Computed values

At the RPBE level, an isolated W adatom on W(110) with in-surface Pd at a concentration of 1/4 ML (remark: not checked against measurements; the added element's arrangement is assumed) shows a lowest hopping diffusion barrier of 1.501 eV and an adatom–surface atom exchange barrier, E_ex of 0.840 eV.
At the rev-vdW-DF2 + harmonic transition-state theory level, outward transport of hydrogen atoms at the RuAl (100) facet terminated by aluminum (the most weakly bound atom of an adsorbed layer of 9.8 H atoms/nm² (7 per cell), with the others left on the surface, from its most stable site up to 2.15 Å deep to that on the surface, no tunneling) (remark: not checked against measurements) shows a log10 k (k in s⁻¹) at 200 °C of 11.2, a log10 k (k in s⁻¹) at 300 °C of 11.5 and a log10 k (k in s⁻¹) at 400 °C of 11.8.